Compound, Symmetry, Method, Remark, Result
Ag2Au3Cu3In6Sn2, Fmm2, PET-MAD-S 1.6 (machine-learned potential), -, ω_max(Γ) of the simulation cell 176.8 cm-1; energy relative to the composition-weighted average of Au3AgIn3Sn and Cu3AgIn3Sn in their Pmm2 forms 16.8 meV per atom
ordered Sn0.5Si0.5Ge2C, Pm, PET-OMat-S (machine-learned potential), -, ω_max(Γ) of the simulation cell 863.5 cm-1
Co2Ge2Ru4Si, Amm2, PET-OMat-S (machine-learned potential), -, ω_max(Γ) of the simulation cell 391.3 cm-1
Al6As3P2Sb, Pmm2, GFN1-xTB (tight binding), -, ω_max(Γ) of the simulation cell 430.5 cm-1
HfTiNi2Si2, P-4m2, DFT-PBEsol, -, ω_max(Γ) of the simulation cell 377.1 cm-1; energy relative to the composition-weighted average of TiNiSi and HfNiSi in their F-43m forms 13.76 meV per atom
Y3Al3In2N8, P2/m, MACE-MPA-0 (machine-learned potential), -, ω_max(Γ) of the simulation cell 667.4 cm-1
Ge2O6Ti, C222, DFT-PBEsol, -, ω_max(Γ) of the simulation cell 995.3 cm-1
rock-salt strontium sulfide, Fm-3m, r2SCAN+D3(BJ)-ATM, -, ω_max(Γ) of the simulation cell 226.4 cm-1
Nb5Co4Ru2Pt, Imm2, SevenNet-0 (machine-learned potential), -, ω_max(Γ) of the simulation cell 191.3 cm-1
Cu8SnGe, P422, PET-OMAD-S (machine-learned potential), -, ω_max(Γ) of the simulation cell 274.1 cm-1
BiGa2O6Sb, Cm, MACE-MPA-0 (machine-learned potential), -, ω_max(Γ) of the simulation cell 655.5 cm-1
ordered Mn2IrRh2PtAl1.5Ga0.5, Fmm2, SevenNet-0 (machine-learned potential), -, ω_max(Γ) of the simulation cell 271.3 cm-1; energy relative to the composition-weighted average of Mn2IrRh2PtAl2 and Mn2IrRh2PtGa2 in their P-4m2 forms -0.797 meV per atom
CuAu5Ag2In6Sn2, Fmm2, PET-MAD-S 1.6 (machine-learned potential), -, ω_max(Γ) of the simulation cell 162.7 cm-1; energy relative to the composition-weighted average of Au3AgIn3Sn and Cu3AgIn3Sn in their Pmm2 forms 10.96 meV per atom
nickel(III) phosphate, I4_1md, DFT-PBEsol, -, ω_max(Γ) of the simulation cell 868.0 cm-1; largest single-site spin moment (m_max) 0.810 μB
Pb4Cd2TeSSe4, C2, PET-OMAD-S (machine-learned potential), -, ω_max(Γ) of the simulation cell 184.9 cm-1; energy relative to the composition-weighted average of Pb2CdSSe2 and Pb2CdTeSe2 in their Imm2 forms 0.545 meV per atom
ordered BaSrHf0.5Ti0.5S4, Amm2, MACE-MPA-0 (machine-learned potential), -, ω_max(Γ) of the simulation cell 447.9 cm-1
MgCdCu2O4, Cmmm, SevenNet-0 (machine-learned potential), -, ω_max(Γ) of the simulation cell 528.8 cm-1
TeSe3O8, Pm, MACE-MPA-0+D3(BJ) (machine-learned potential), -, ω_max(Γ) of the simulation cell 841.5 cm-1
Pt10NiPd, Cm, DFT-r2SCAN, doubtful, ω_max(Γ) of the simulation cell 200.6 cm-1
ordered Ba0.5Sr0.5LaVO4, Amm2, MACE-MPA-0 (machine-learned potential), -, ω_max(Γ) of the simulation cell 602.0 cm-1
Al4CoPt3, Im-3m, EAM (force field), -, ω_max(Γ) of the simulation cell 287.2 cm-1; energy relative to the composition-weighted average of CoAl and PtAl in their Pm-3m forms 9.425 meV per atom
GeO7Sc2Si, P2_1, SevenNet-0 (machine-learned potential), -, ω_max(Γ) of the simulation cell 1098 cm-1; energy relative to the composition-weighted average of Sc2Si2O7 and Sc2Ge2O7 in their P21/c forms 5.241 meV per atom
AgAuK2Te4Zr, C222, SevenNet-l3i5 (machine-learned potential), -, ω_max(Γ) of the simulation cell 211.9 cm-1; energy relative to the composition-weighted average of K2Ag2ZrTe4 and K2Au2ZrTe4 in their C222 forms -1.549 meV per atom
Ag3AuSb4Sn4, P-43m, DFT-HSE06, -, ω_max(Γ) of the simulation cell 115.6 cm-1; energy relative to the composition-weighted average of AgSnSb and AuSnSb in their F-43m forms -1.02 meV per atom
BaSrLaTaO6, Cm, MACE-MPA-0+D3(BJ) (machine-learned potential), -, ω_max(Γ) of the simulation cell 746.7 cm-1
Ca5Ir3O6S6, P-62m, DFT-r2SCAN, -, ω_max(Γ) of the simulation cell 539.4 cm-1; largest single-site spin moment (m_max) 0.562 μB; energy relative to the composition-weighted average of Ca5Ir3O12 and Ca5Ir3S12 in their P-62m forms 278.7 meV per atom
ordered PdPtSi0.25Ge0.75, I4mm, MACE-MPA-0 (machine-learned potential), -, ω_max(Γ) of the simulation cell 391.9 cm-1; energy relative to the composition-weighted average of PdPtGe and PdPtSi in their P4/nmm forms 0.563 meV per atom
As2Mg2Pt5, P4/mmm, PET-OMat-S (machine-learned potential), -, ω_max(Γ) of the simulation cell 303.0 cm-1
Cd3HgO6Zn2, C2/m, DFT-PBEsol, -, ω_max(Γ) of the simulation cell 461.9 cm-1
ordered YSc2In0.5Ga0.5C, I4/mmm, HSEsol, -, ω_max(Γ) of the simulation cell 563.5 cm-1; energy relative to the composition-weighted average of YSc2InC and YSc2GaC in their P4/mmm forms 3.090 meV per atom; Hill-averaged Poisson ratio 0.167; polycrystalline longitudinal sound velocity 6.764 km/s; isotropic aggregate V_S 4.278 km/s; Θ_D (elastic) 520.7 K
ordered Sn0.75Si0.25O2, P3m1, rigid-ion Morse (force field), -, ω_max(Γ) of the simulation cell 1004 cm-1
ordered Ba1.5Ca0.5LaNbO6, Pm, SevenNet-0+D3(BJ) (machine-learned potential), -, ω_max(Γ) of the simulation cell 738.5 cm-1